Simulation summary

AgIO$_{3}$ (silver(I) iodate) (R3m) was studied in AM05, where its hole mass (harmonic mean over directions) equals 0.990 m_e.
Within SOGGA11, ordered Cd$_{0.75}$Hg$_{0.25}$Se$_{0.5}$S$_{0.25}$Te$_{0.25}$ (Cm) is found to have a hole mass (harmonic mean over directions) of 0.347 m_e, a highest zone-centre vibration of the computed cell of 223.0 cm⁻¹ and an energy of mixing from Cd3HgSe3Te and Cd3HgS3Te in the Cm structure of 0.649 meV/atom.
ordered Ga$_{0.4}$Sc$_{0.6}$N (C2/m) was studied in GGA-PBEsol, where its hole mass (harmonic mean over directions) equals 0.453 m_e, its shear modulus (Hill average) equals 132.2 GPa, its Young's modulus (Hill average) equals 328.4 GPa, its Poisson's ratio (Hill average) equals 0.242 and its longitudinal speed of sound in a polycrystal equals 8.444 km/s.
Within r²SCAN, Ca$_{2}$AsN$_{3}$ (Cmc2$_{1}$) is found to have a hole mass (harmonic mean over directions) of 2.648 m_e and a highest zone-centre vibration of the computed cell of 814.9 cm⁻¹.
Within MN15-L, SnHfO3 (P21/m) is found to have a hole mass (harmonic mean over directions) of 0.908 m_e.
VIrGe (F-43m) was studied in LAK, where its hole mass (harmonic mean over directions) equals 0.795 m_e.
Within WC, KRbTe (F-43m) (remark: doubtful) is found to have a hole mass (harmonic mean over directions) of 2.432 m_e.
Within GGA-PBEsol, Sr$_{2}$Sb$_{2}$O$_{2}$S$_{3}$ (C2/m) is found to have a hole mass (harmonic mean over directions) of 0.528 m_e, a shear modulus (Hill average) of 26.41 GPa, a Young's modulus (Hill average) of 67.20 GPa, a Poisson's ratio (Hill average) of 0.272 and a longitudinal speed of sound in a polycrystal of 4.219 km/s.
ordered InSBr$_{0.5}$I$_{0.5}$ (Pmm2) was studied in r2SCAN+rVV10 (remark: doubtful), where its hole mass (harmonic mean over directions) equals 0.603 m_e.
Within r²SCAN, BaTeBr (Immm) (remark: doubtful) is found to have a hole mass (harmonic mean over directions) of 1.050 m_e.
Within PBEsol+U, Mg3Se2Te (Imm2) is found to have a hole mass (harmonic mean over directions) of 0.723 m_e.
ordered Mg$_{0.5}$Zn$_{0.5}$ThN$_{2}$ (Pmm2) was studied in rVV10+SOC, where its hole mass (harmonic mean over directions) equals 1.435 m_e, its shear modulus (Hill average) equals 47.63 GPa, its Young's modulus (Hill average) equals 123.6 GPa, its highest zone-centre vibration of the computed cell equals 566.8 cm⁻¹, its energy of mixing from MgThN2 and ZnThN2 in the Pmmn structure equals -9.437 meV/atom and its Poisson's ratio (Hill average) equals 0.297.